Computed values

Q: What does scalar-relativistic Hartree-Fock give for an isolated Co⁰–As⁰ atom pair (lowest-lying state found, measured from the free-atom dissociation limit) (remark: not checked against measurements)?
A: The interatomic potential at 0.25 Å is 9251.1 eV, the interatomic potential at 0.3 Å is 6051.2 eV, the interatomic potential at 0.35 Å is 4105.5 eV, the interatomic potential at 0.4 Å is 2767.5 eV, the interatomic potential at 0.45 Å is 1928.6 eV and the interatomic potential at 0.5 Å is 1391.5 eV.

Q: What does scalar-relativistic Hartree-Fock give for an isolated Mg⁰–P⁰ atom pair (lowest-lying state found, measured from the free-atom dissociation limit) (remark: not checked against measurements)?
A: The interatomic potential at 0.4 Å is 877.7 eV, the interatomic potential at 0.45 Å is 678.6 eV, the interatomic potential at 0.5 Å is 527.4 eV, the interatomic potential at 0.6 Å is 298.0 eV, the interatomic potential at 0.7 Å is 175.7 eV and the interatomic potential at 0.8 Å is 109.6 eV.

Task: estimate the scalar-relativistic MP2 result for an isolated Ar⁰–Sr⁰ atom pair (lowest-lying state found, measured from the free-atom dissociation limit) (remark: not checked against measurements).
Answer: interatomic potential at 0.4 Å 2478.2 eV, interatomic potential at 0.45 Å 1767.8 eV, interatomic potential at 0.5 Å 1287.4 eV, interatomic potential at 0.6 Å 743.0 eV, interatomic potential at 0.7 Å 469.2 eV and interatomic potential at 0.8 Å 311.2 eV

Q: What does scalar-relativistic ωB97M-V give for an isolated pair of neutral Ne and Fe atoms (lowest electronic state found, relative to the separate atoms) (remark: not checked against measurements)?
A: The interatomic potential at 2.8 Å is 0.096 eV.

Q: What does scalar-relativistic LDA give for an isolated Al⁰–Mn⁰ atom pair (lowest-lying state found, measured from the free-atom dissociation limit) (remark: not checked against measurements)?
A: The interatomic potential at 0.45 Å is 901.7 eV, the interatomic potential at 0.5 Å is 663.6 eV, the interatomic potential at 0.6 Å is 386.0 eV, the interatomic potential at 0.7 Å is 241.8 eV, the interatomic potential at 0.8 Å is 153.7 eV and the interatomic potential at 0.9 Å is 95.10 eV.

Task: estimate the scalar-relativistic LDA result for an isolated Nb⁰–Sn⁰ atom pair (lowest-lying state found, measured from the free-atom dissociation limit) (remark: not checked against measurements).
Answer: interatomic potential at 1.4 Å 44.07 eV, interatomic potential at 1.5 Å 28.42 eV, interatomic potential at 1.6 Å 17.94 eV, interatomic potential at 1.8 Å 6.093 eV, interatomic potential at 2 Å 0.316 eV and interatomic potential at 2.2 Å -2.063 eV

Q: What does scalar-relativistic CCSD(T) give for an isolated Li⁰–Cs⁰ atom pair (lowest-lying state found, measured from the free-atom dissociation limit) (remark: not checked against measurements)?
A: The interatomic potential at 0.8 Å is 100.8 eV, the interatomic potential at 0.9 Å is 68.82 eV, the interatomic potential at 1 Å is 48.59 eV, the interatomic potential at 1.1 Å is 34.96 eV, the interatomic potential at 1.2 Å is 25.31 eV and the interatomic potential at 1.3 Å is 18.32 eV.

Task: estimate the scalar-relativistic MP2 result for an isolated pair of neutral I and Hf atoms (lowest electronic state found, relative to the separate atoms) (remark: not checked against measurements; lacks spin-orbit coupling, which matters here; less sure, as one determinant describes the pair poorly).
Answer: interatomic potential at 2 Å 1.986 eV, interatomic potential at 2.2 Å -1.599 eV and interatomic potential at 2.4 Å -3.125 eV

Task: estimate the scalar-relativistic PBE0 result for an isolated pair of neutral Ag and Tl atoms (lowest electronic state found, relative to the separate atoms) (remark: not checked against measurements; lacks spin-orbit coupling, which matters here).
Answer: interatomic potential at 1.2 Å 136.5 eV, interatomic potential at 1.3 Å 89.92 eV, interatomic potential at 1.4 Å 58.94 eV, interatomic potential at 1.5 Å 38.17 eV, interatomic potential at 1.6 Å 24.56 eV and interatomic potential at 1.8 Å 9.321 eV

Task: estimate the scalar-relativistic CCSD(T) result for an isolated Br⁰–Lu⁰ atom pair (lowest-lying state found, measured from the free-atom dissociation limit) (remark: not checked against measurements).
Answer: interatomic potential at 0.6 Å 1555.1 eV, interatomic potential at 0.7 Å 860.3 eV, interatomic potential at 0.8 Å 509.8 eV, interatomic potential at 0.9 Å 317.0 eV, interatomic potential at 1 Å 201.2 eV and interatomic potential at 1.3 Å 56.92 eV

Q: What does scalar-relativistic ωB97M-V give for an isolated Cs⁰–Ta⁰ atom pair (lowest-lying state found, measured from the free-atom dissociation limit) (remark: not checked against measurements; lacks spin-orbit coupling, which matters here)?
A: The interatomic potential at 1.2 Å is 140.1 eV, the interatomic potential at 1.3 Å is 95.76 eV, the interatomic potential at 1.4 Å is 65.03 eV, the interatomic potential at 1.5 Å is 44.03 eV, the interatomic potential at 1.6 Å is 29.90 eV and the interatomic potential at 1.8 Å is 13.70 eV.

Q: What does scalar-relativistic CCSD(T) give for an isolated Cr⁰–La⁰ atom pair (lowest-lying state found, measured from the free-atom dissociation limit) (remark: not checked against measurements)?
A: The interatomic potential at 0.9 Å is 240.7 eV, the interatomic potential at 1 Å is 146.9 eV, the interatomic potential at 1.1 Å is 91.80 eV, the interatomic potential at 1.2 Å is 58.18 eV, the interatomic potential at 1.3 Å is 36.15 eV and the interatomic potential at 1.4 Å is 22.27 eV.

Q: What does scalar-relativistic PBE0 give for a neutral B atom interacting with a second neutral B atom in vacuum (lowest-lying state found, measured from the free-atom dissociation limit) (remark: not checked against measurements)?
A: The interatomic potential at 0.05 Å is 5358.1 eV, the interatomic potential at 0.07 Å is 3455.5 eV, the interatomic potential at 0.1 Å is 2107.8 eV, the interatomic potential at 0.125 Å is 1516.3 eV, the interatomic potential at 0.15 Å is 1138.9 eV and the interatomic potential at 0.2 Å is 691.1 eV.

Task: estimate the scalar-relativistic PBE0 result for an isolated pair of neutral Zr and Sn atoms (lowest electronic state found, relative to the separate atoms) (remark: not checked against measurements).
Answer: interatomic potential at 0.7 Å 990.5 eV, interatomic potential at 0.8 Å 589.0 eV, interatomic potential at 0.9 Å 363.2 eV, interatomic potential at 1 Å 233.6 eV, interatomic potential at 1.1 Å 154.8 eV and interatomic potential at 1.2 Å 104.2 eV

Q: What does scalar-relativistic MP2 give for an isolated B⁰–Mo⁰ atom pair (lowest-lying state found, measured from the free-atom dissociation limit) (remark: not checked against measurements)?
A: The interatomic potential at 0.9 Å is 56.64 eV, the interatomic potential at 1 Å is 32.88 eV, the interatomic potential at 1.1 Å is 18.73 eV, the interatomic potential at 1.2 Å is 10.16 eV, the interatomic potential at 1.3 Å is 4.501 eV and the interatomic potential at 1.4 Å is 1.076 eV.

Q: What does scalar-relativistic CCSD(T) give for an isolated Sr⁰–Sb⁰ atom pair (lowest-lying state found, measured from the free-atom dissociation limit) (remark: not checked against measurements)?
A: The interatomic potential at 1.5 Å is 38.28 eV, the interatomic potential at 1.6 Å is 26.76 eV, the interatomic potential at 1.8 Å is 13.25 eV, the interatomic potential at 2 Å is 6.515 eV, the interatomic potential at 2.2 Å is 2.938 eV and the interatomic potential at 2.4 Å is 1.161 eV.